Simulation summary

## TiN(001)/KBr(001) interface
r²SCAN+rVV10 with HSE06 band edges results
n-type SBH: 1.38 eV

## InGaO3(0001) [P6_3/mmc]/Pd3P2S8(0001) [P-3m1] heterointerface
r²SCAN+rVV10 with HSE06 band edges results
hole barrier from InGaO3 into Pd3P2S8: -0.0415 eV
electron barrier from Pd3P2S8 into InGaO3: 0.732 eV

## Ag(111) on TiO2(101) (anatase structure)
r²SCAN+rVV10 results
film–substrate separation: 2.26 Å

## NbSb2(20-1) [C2/m] grown on HfZrO4(001) [P-1] [baddeleyite (001)]
r²SCAN+rVV10 results
d_min (film–substrate): 2.07 Å
interface dipole barrier: 0.239 eV

## ZnS(0001)B [P6_3mc] [4H polytype] grown on AlP(111)A [F-43m]
r²SCAN+rVV10 results
work of separation per unit area: 2.49 J m-2
d_min (film–substrate): 2.28 Å
interface dipole barrier: 0.614 eV

## CaO3 in Aea2, orthorhombic
DFT-HSE06 results
calculated direct band gap: 4.67 eV

## Co8Si in I4/mmm, tetragonal
DFT-r2SCAN results
formation energy per atom: -0.05 eV per atom

## SrMg(111) [Pm-3m]/RbSmO2(0001) [R-3m] contact
r²SCAN+rVV10 with HSE06 band edges results
remark: this method failed a lab check: a barrier's change between two metals on one substrate; 4f levels left out
n-type SBH: 4.15 eV
p-type SBH: 0.730 eV

## BeSiN2(010) [Pna2_1]/CaMg2N2(10-11) [P-3m1] heterointerface
r²SCAN+rVV10 with HSE06 band edges results
hole barrier from BeSiN2 into CaMg2N2: -1.32 eV
electron barrier from CaMg2N2 into BeSiN2: 1.87 eV

## Al(111) [Fm-3m]/GaP(111)A [F-43m] contact, fit 4
r²SCAN+rVV10 with HSE06 band edges results
remark: this method failed a lab check: a barrier's change between two metals on one substrate
n-type SBH: 1.36 eV
p-type SBH: 0.849 eV
measured: Al on GaP: Schottky barrier for electrons = 1.07 eV (300 K, n-type), Schottky barrier for holes = 1.17 eV (interface Fermi level relative to valence-band maximum)

## monolayer HfSeS stacked on monolayer ZrS2
r²SCAN+rVV10 results
interlayer binding energy: 13.6 meV Å⁻²
interfacial distance: 3.32 Å
interfacial dipole step ΔV: -0.0313 eV

## MnO2(110) [P4_2/mnm] grown on CuInS2(101) [I-42d]
r²SCAN+rVV10 results
work of separation per unit area: 1.32 J m-2
d_min (film–substrate): 2.16 Å
interface dipole barrier: 1.70 eV

## TlInTe2(100) [I4/mcm]/CaCd2P2(0001) [P-3m1] heterointerface
r²SCAN+rVV10 with HSE06 band edges results
hole barrier from TlInTe2 into CaCd2P2: -0.875 eV
electron barrier from CaCd2P2 into TlInTe2: -1.58 eV

## AgMg(110)/tetragonal zirconia-type ZrO2(001) interface
r²SCAN+rVV10 with HSE06 band edges results
n-type SBH: 0.707 eV

## TiRu(100) [Pm-3m] grown on ZrO2(001) [P4_2/nmc], fit 4
r²SCAN+rVV10 results
d_min (film–substrate): 1.90 Å
interface dipole barrier: -0.600 eV

## interface of SrHfO3 with PbHfO3 (substrate: KTaO3(001))
a dielectric-dependent hybrid+SOC results
remark: this method failed a lab check: barrier for electrons
electron barrier from SrHfO3 into PbHfO3: -2.06 eV

## Sn(101) [I4_1/amd] grown on Pt2Te3(0001) [R-3m]
r²SCAN+rVV10 results
work of separation per unit area: 0.561 J m-2
d_min (film–substrate): 3.23 Å
work function difference (Sn minus Pt2Te3): -0.546 eV

## YAlO3(001) [Pnma]/NaN3(01-12) [R-3m] heterointerface
r²SCAN+rVV10 with HSE06 band edges results
hole barrier from YAlO3 into NaN3: -0.215 eV
electron barrier from NaN3 into YAlO3: 1.91 eV

## a-ZrO2–Ta3Be interface
DFT-r2SCAN results
remark: a learned potential made the glass; this method failed a lab check: effective work function on HfO₂
effective work function of the metal on the dielectric: 3.97 eV

## YPt2(100) [Fd-3m] grown on V3Sb(100) [Pm-3n]
r²SCAN+rVV10 results
work of separation per unit area: 3.42 J m-2
d_min (film–substrate): 2.44 Å
work function difference (YPt2 minus V3Sb): 0.395 eV

## Fdd2 Au2O3(110) on Fd-3m C(100)
r²SCAN+rVV10 with HSE06 band edges results
hole barrier from Au2O3 into C: -0.0320 eV
electron barrier from C into Au2O3: -2.84 eV

## NbGe2 in P6_222, hexagonal
DFT-r2SCAN results
V/N: 16.2 Å³/atom

## Ti5Se4(110) [I4/m] grown on ZrRu(110) [Pm-3m]
r²SCAN+rVV10 results
work of separation per unit area: 2.04 J m-2
d_min (film–substrate): 2.43 Å
work function difference (Ti5Se4 minus ZrRu): -0.649 eV

## AlN/Al0.9375Ga0.0625N on AlN(0001)
HSE06+SOC results
remark: this method failed a lab check: barrier for holes
hole barrier from AlN into Al0.9375Ga0.0625N: -0.0225 eV

## WSeS on MoSSe
r²SCAN+rVV10 with HSE06 band edges results
electron barrier from MoSSe into WSeS: -0.330 eV

## MnTe(10-10) [P6_3/mmc] grown on CdS(10-10) [P6_3mc]
r²SCAN+rVV10 results
work of separation per unit area: 0.678 J m-2
d_min (film–substrate): 2.50 Å
interface dipole barrier: 0.228 eV

## Cu(001) on AlF3(10−10) (rhombohedral trifluoride structure)
r²SCAN+rVV10 results
remark: this method failed a lab check: a work of adhesion's change between two substrates
interface separation energy: 0.230 J m-2
interfacial work of adhesion (bounded above by 2γ of the metal): 0.225 J m-2
angle of contact: 153 °

## P63/mmc Li3P(10-10) on F-43m CdSe(111)A
r²SCAN+rVV10 with HSE06 band edges results
hole barrier from Li3P into CdSe: 0.583 eV
electron barrier from CdSe into Li3P: 0.478 eV

## interface of YScO3 with YxBi1−xScO3 (x = 0.5) (substrate: Y0.5Bi0.5ScO3(001))
a dielectric-dependent hybrid+SOC results
hole barrier from YScO3 into Y0.5Bi0.5ScO3: -0.808 eV
calculated band gap E_g of YScO3: 6.56 eV
calculated band gap E_g of Y0.5Bi0.5ScO3: 4.20 eV

## TaN(11-20) [P-6m2]/BN(110) [F-43m] contact
r²SCAN+rVV10 with HSE06 band edges results
remark: this method failed a lab check: a barrier's change between two metals on one substrate
n-type SBH: 3.90 eV
p-type SBH: 1.89 eV

## Ag(100) [Fm-3m]/GaAs(100) [F-43m] contact, fit 2
r²SCAN+rVV10 with HSE06 band edges results
remark: this method failed a lab check: a barrier's change between two metals on one substrate
n-type SBH: 1.04 eV
p-type SBH: 0.263 eV
measured: Ag on GaAs: Schottky barrier for electrons = 0.88 eV (n-type), Schottky barrier for holes = 0.63 eV (300 K, typical value, clean interface, zero field)

## ZrIn3 in I4/mmm, tetragonal
DFT-r2SCAN results
V/N: 22.4 Å³/atom